Relaxed structures from a DFT study of one P atom on free-standing monolayer 1H-MoS2 with O in place of one S of the upper face

They can include metastable forms, forms that only their symmetry keeps from distorting, and reference structures, such as a clean host or a free molecule. Many lattices were held, and may come from another functional. Learned potentials proposed many of the starting structures, and made any amorphous part.

A sheet (27 Mo, 1 O, 1 P and 53 S atoms, net moment 1 μB), relaxed in r2SCAN+rVV10:
82
Lattice="14.2902 8.2505 0 -14.2902 8.2505 0 0 0 17" pbc="T T F"
S -0.141 0.273 6.43
S -1.771 13.623 6.632
S 10.942 8.337 6.817
S 1.595 2.804 6.861
S -1.675 2.881 6.856
S 9.43 5.475 6.926
S -0.013 5.561 6.945
S -4.83 2.797 6.97
S 3.171 5.505 6.988
S 6.311 5.462 7.001
S -3.211 5.557 6.981
S 4.752 8.241 7.028
S 7.866 8.24 6.978
S -4.799 8.264 7.039
S -1.596 8.283 7.011
S 1.593 8.269 7.026
S -9.544 10.929 7.027
S -6.381 10.969 7.026
S -3.179 10.991 6.995
S -6.361 5.512 7.061
S -11.135 8.117 7.116
S -7.982 8.222 7.094
S 0.073 11.012 7.073
S 3.193 11.008 7.122
S 6.341 10.989 7.063
S 4.821 13.695 7.121
S 1.634 13.786 7.363
P -0.789 15.161 7.488
Mo -1.651 0.996 8.31
Mo 1.442 1.004 8.418
Mo -0.028 3.684 8.444
Mo 11.068 6.459 8.38
Mo -3.202 3.695 8.504
Mo 3.135 3.652 8.522
Mo -1.6 6.429 8.539
Mo 1.573 6.41 8.545
Mo 7.916 6.404 8.533
Mo 9.485 9.182 8.492
Mo -4.769 11.933 8.542
Mo -1.562 11.917 8.538
Mo -4.757 6.43 8.593
Mo 4.751 6.392 8.569
Mo -9.591 9.136 8.63
Mo 3.191 9.127 8.615
Mo 6.35 9.136 8.593
Mo -6.374 9.166 8.616
Mo -3.19 9.184 8.574
Mo -0.006 9.16 8.593
Mo -7.967 11.896 8.577
Mo 7.946 11.91 8.602
Mo -7.899 6.391 8.669
Mo 1.627 11.842 8.739
Mo 4.825 11.87 8.686
Mo 3.35 14.505 8.8
Mo 0.675 14.932 9.218
O -0.111 0.257 9.521
S 11.166 8.276 9.947
S -1.594 2.714 9.985
S 1.504 2.732 10.04
S 9.581 5.548 10.044
S -1.5 13.872 9.988
S 4.701 2.748 10.133
S -3.155 5.487 10.111
S -0.022 5.463 10.068
S 3.143 5.464 10.105
S 6.349 5.484 10.122
S -1.608 8.238 10.127
S 1.57 8.206 10.144
S 7.97 8.223 10.107
S -11.351 8.25 10.122
S -6.349 11.028 10.134
S -3.158 11.05 10.105
S 9.561 10.976 10.099
S -6.282 5.482 10.187
S 4.776 8.192 10.157
S -7.973 8.265 10.197
S -4.759 8.268 10.156
S 3.24 10.882 10.233
S 6.421 10.932 10.197
S -0.064 10.973 10.177
S -9.343 5.406 10.318
S 1.918 13.477 10.57

A sheet (27 Mo, 1 O, 1 P and 53 S atoms, net moment 1 μB), relaxed in r2SCAN+rVV10:
82
Lattice="14.2902 8.2505 0 -14.2902 8.2505 0 0 0 17" pbc="T T F"
S 0.014 0.206 6.723
S 1.586 3.021 6.787
S -1.865 13.59 6.751
S 4.714 2.722 6.94
S -1.619 2.818 6.888
S -3.187 5.51 6.945
S -0.034 5.617 6.91
S 3.172 5.584 6.934
S 11.142 8.245 6.947
S -1.633 8.281 6.949
S 1.786 13.637 6.9
S 4.955 13.618 6.887
S -6.302 5.448 6.958
S 9.418 5.449 6.956
S 6.304 5.472 6.961
S -11.256 8.168 6.973
S -7.995 8.209 6.961
S -4.825 8.217 6.964
S 4.783 8.247 6.966
S 7.952 8.207 6.966
S 1.571 8.297 6.958
S -3.28 10.932 6.958
S 6.415 10.928 6.963
S -6.427 10.955 6.96
S -0.008 11.018 6.973
S 3.237 10.954 6.954
S 9.54 10.957 6.959
Mo -1.536 0.993 8.418
Mo 1.491 1.305 8.364
Mo -0.021 3.78 8.443
Mo 1.133 15.382 8.406
Mo 6.285 3.633 8.517
Mo -3.168 3.671 8.497
Mo 3.138 3.747 8.475
Mo -7.885 6.347 8.521
Mo -4.762 6.389 8.524
Mo 4.748 6.427 8.522
Mo 7.881 6.382 8.529
Mo -1.614 6.455 8.503
Mo 1.567 6.467 8.499
Mo -9.613 9.133 8.487
Mo -6.419 9.128 8.525
Mo -3.243 9.127 8.525
Mo 6.386 9.124 8.536
Mo 9.554 9.123 8.519
Mo -0.041 9.184 8.517
Mo 3.195 9.158 8.525
Mo 1.65 11.841 8.512
Mo 4.851 11.847 8.527
Mo -4.851 11.868 8.525
Mo -1.714 11.853 8.52
Mo 7.979 11.87 8.528
P -0.883 14.142 8.504
Mo 3.456 14.444 8.491
Mo -3.281 14.601 8.508
O 0.046 0.302 9.496
S -11.357 8.185 9.937
S 4.672 2.712 10.047
S -1.552 2.767 10.022
S 11.233 8.255 10.021
S 1.534 2.916 10.067
S -6.304 5.453 10.093
S -3.165 5.49 10.074
S 3.147 5.542 10.067
S 6.296 5.462 10.086
S 9.436 5.455 10.087
S -0.028 5.558 10.051
S -8.029 8.217 10.063
S -4.825 8.215 10.087
S 4.773 8.238 10.094
S 7.969 8.207 10.095
S -1.625 8.263 10.082
S 1.564 8.274 10.071
S -3.274 10.935 10.092
S 6.414 10.936 10.102
S -6.435 10.957 10.086
S -0.005 11.016 10.061
S 3.222 10.964 10.091
S 9.572 10.959 10.074
S 4.92 13.639 10.146
S 1.71 13.684 10.058
S -1.847 13.605 10.277

A sheet (27 Mo, 1 O, 1 P and 53 S atoms, net moment 3 μB), relaxed in r2SCAN+rVV10:
82
Lattice="14.2902 8.2505 0 -14.2902 8.2505 0 0 0 17" pbc="T T F"
P -1.691 15.431 5.411
S 0.003 0.003 8.28
S -1.598 2.744 8.423
S 1.597 2.743 8.426
S 9.524 5.5 8.449
S -11.118 8.265 8.426
S 11.114 8.265 8.425
S -1.577 13.744 8.427
S 1.576 13.748 8.423
S -4.769 2.754 8.459
S 4.767 2.754 8.459
S -9.525 5.5 8.451
S -6.352 5.504 8.47
S -3.178 5.498 8.465
S -0.001 5.505 8.452
S 3.176 5.498 8.465
S 6.35 5.504 8.469
S -7.942 8.255 8.465
S -4.764 8.252 8.475
S -1.59 8.251 8.471
S 1.588 8.251 8.47
S 4.762 8.252 8.474
S 7.941 8.256 8.465
S -6.35 11.001 8.469
S -3.172 11.002 8.466
S -0.001 10.996 8.459
S 3.171 11.003 8.465
S 6.349 11.001 8.47
Mo -1.524 0.881 9.933
Mo 1.524 0.881 9.938
Mo -0.001 14.743 9.933
Mo -0.001 3.648 9.986
Mo -6.352 3.668 10.027
Mo -3.169 3.651 10.012
Mo 3.168 3.651 10.012
Mo 6.35 3.668 10.026
Mo -11.133 6.429 9.986
Mo -7.948 6.421 10.022
Mo -4.762 6.414 10.031
Mo -1.587 6.409 10.023
Mo 1.585 6.41 10.023
Mo 4.761 6.415 10.03
Mo 7.947 6.422 10.021
Mo 11.132 6.429 9.984
Mo -9.546 9.171 10.012
Mo -6.356 9.169 10.03
Mo -3.174 9.172 10.031
Mo -0.001 9.169 10.028
Mo 3.172 9.172 10.03
Mo 6.354 9.169 10.03
Mo 9.544 9.171 10.014
Mo -4.757 11.925 10.021
Mo -1.577 11.932 10.015
Mo 1.575 11.934 10.011
Mo 4.756 11.925 10.022
O -0.001 0.001 11.025
S -1.556 2.683 11.538
S 1.555 2.685 11.541
S -11.189 8.257 11.54
S 11.189 8.257 11.539
S -1.547 13.815 11.539
S 1.544 13.815 11.538
S -4.751 2.745 11.578
S 4.751 2.744 11.578
S -9.556 5.518 11.568
S -6.358 5.503 11.586
S -3.168 5.48 11.581
S -0.001 5.469 11.569
S 3.167 5.481 11.581
S 6.357 5.504 11.584
S 9.555 5.518 11.567
S -1.587 8.245 11.586
S 1.585 8.245 11.586
S -7.962 8.255 11.581
S -4.764 8.251 11.589
S 4.762 8.252 11.589
S 7.96 8.255 11.581
S -6.347 11.007 11.585
S -3.164 11.019 11.582
S 0 11.016 11.579
S 3.161 11.02 11.58
S 6.346 11.007 11.585

A sheet (27 Mo, 1 O, 1 P and 53 S atoms, net moment 1 μB), relaxed in r2SCAN+rVV10:
82
Lattice="14.2902 8.2505 0 -14.2902 8.2505 0 0 0 17" pbc="T T F"
S 1.606 2.971 6.745
S 0.055 0.134 6.769
S -1.604 2.786 6.849
S -1.879 13.573 6.768
S 4.917 13.658 6.848
S 9.406 5.448 6.918
S -6.311 5.454 6.9
S -3.182 5.498 6.886
S 6.301 5.48 6.906
S -0.024 5.593 6.853
S 3.172 5.575 6.875
S -11.139 8.228 6.928
S -7.969 8.225 6.913
S -4.817 8.212 6.913
S 7.947 8.217 6.915
S 11.153 8.232 6.924
S -1.626 8.273 6.901
S 1.565 8.3 6.904
S 4.772 8.261 6.905
S -3.28 10.92 6.925
S 6.396 10.949 6.906
S -9.549 10.985 6.891
S -6.417 10.959 6.919
S 3.203 10.99 6.922
S 9.539 10.952 6.903
S -0.007 11.03 6.954
S 1.732 13.713 6.952
Mo 1.53 1.251 8.332
Mo -1.528 0.982 8.404
Mo -3.165 3.664 8.44
Mo 3.159 3.739 8.421
Mo -0.003 3.758 8.39
Mo -1.607 6.438 8.446
Mo 1.568 6.46 8.44
Mo -9.572 9.155 8.448
Mo 6.295 3.647 8.472
Mo 10.97 6.345 8.491
Mo -7.884 6.371 8.467
Mo -4.76 6.382 8.465
Mo 4.741 6.434 8.462
Mo 7.865 6.392 8.48
Mo -6.402 9.13 8.482
Mo -3.24 9.108 8.48
Mo 6.374 9.14 8.476
Mo 9.549 9.125 8.473
Mo -0.04 9.178 8.475
Mo 3.186 9.166 8.469
Mo -1.723 11.817 8.505
Mo -4.855 11.865 8.489
Mo 1.629 11.859 8.509
Mo 4.837 11.871 8.476
Mo 7.972 11.875 8.468
P -0.932 14.13 8.522
Mo 3.425 14.498 8.466
Mo 1.01 15.319 8.61
O 0.042 0.376 9.548
S -11.304 8.222 9.921
S 4.691 2.734 10.008
S -1.549 2.779 9.975
S 1.558 2.899 10.009
S -6.308 5.454 10.033
S -3.162 5.481 10.015
S -0.017 5.541 9.993
S 3.147 5.542 10.007
S 6.282 5.479 10.036
S -8.001 8.222 10.026
S -4.817 8.195 10.041
S -1.62 8.239 10.033
S 4.765 8.248 10.033
S 7.952 8.223 10.041
S 1.569 8.265 10.018
S 11.218 8.259 9.993
S -6.434 10.959 10.047
S -0.009 10.996 10.042
S 3.228 10.961 10.043
S 6.405 10.952 10.042
S 9.567 10.967 10.018
S -9.372 5.415 10.088
S 9.393 5.455 10.055
S -3.292 10.9 10.06
S 1.797 13.637 10.149
S -1.917 13.561 10.255

A sheet (27 Mo, 1 O, 1 P and 53 S atoms, net moment 1 μB), relaxed in r2SCAN+rVV10:
82
Lattice="14.2902 8.2505 0 -14.2902 8.2505 0 0 0 17" pbc="T T F"
P -0.517 14.32 6.362
S -2.239 13.379 6.868
S 0.103 0.151 7.188
S 11.101 8.294 7.311
S 0.021 10.973 7.344
S -4.77 2.778 7.436
S -1.583 2.794 7.382
S 1.642 2.791 7.434
S 0.013 5.516 7.447
S 9.358 5.474 7.388
S -1.601 8.228 7.444
S 1.609 8.24 7.443
S 7.915 8.259 7.444
S -3.279 10.874 7.397
S 3.223 10.993 7.428
S 1.763 13.767 7.356
S 4.777 2.76 7.507
S -9.463 5.516 7.473
S -6.341 5.508 7.497
S -3.179 5.51 7.466
S 3.188 5.506 7.488
S 6.312 5.493 7.49
S -4.793 8.223 7.495
S 4.773 8.247 7.477
S -11.052 8.299 7.461
S -7.932 8.256 7.518
S -6.398 10.973 7.485
S 6.364 11.009 7.473
Mo -1.511 0.888 8.827
Mo 11.067 6.405 8.796
Mo -1.632 11.888 8.818
Mo 0.147 14.822 8.763
Mo 1.565 0.938 8.943
Mo 1.588 11.94 8.912
Mo -6.337 3.664 9.036
Mo -3.157 3.653 8.991
Mo 0.014 3.662 8.979
Mo -11.062 6.444 9.012
Mo -1.578 6.41 9.016
Mo 1.589 6.423 9.025
Mo 7.914 6.427 9.017
Mo -3.185 9.141 9.021
Mo 0.003 9.178 8.964
Mo 3.179 9.18 9.011
Mo 6.36 9.177 9.029
Mo 9.555 9.169 8.953
Mo -4.783 11.909 8.983
Mo 4.775 11.93 9.025
Mo 3.181 3.676 9.051
Mo 6.347 3.675 9.067
Mo -7.918 6.419 9.07
Mo -4.752 6.403 9.057
Mo 4.756 6.428 9.056
Mo -9.521 9.186 9.07
Mo -6.352 9.164 9.072
O 0.002 0.028 9.93
S -1.502 13.831 10.211
S 11.217 8.202 10.411
S -0.038 11.065 10.45
S -1.55 2.644 10.489
S -3.131 11.044 10.503
S 3.13 11.04 10.539
S -4.697 13.783 10.492
S 1.543 13.803 10.461
S 1.554 2.712 10.563
S 4.757 2.765 10.631
S -9.529 5.503 10.604
S -6.329 5.48 10.62
S -3.141 5.464 10.583
S 0.002 5.477 10.568
S 3.159 5.514 10.61
S 6.359 5.524 10.614
S -4.743 8.244 10.617
S -11.183 8.269 10.577
S -7.941 8.254 10.638
S -1.558 8.263 10.56
S 1.572 8.283 10.559
S 4.76 8.28 10.594
S 7.991 8.27 10.56
S -6.323 11.022 10.606
S 6.355 11.005 10.592
S 9.569 10.965 10.554
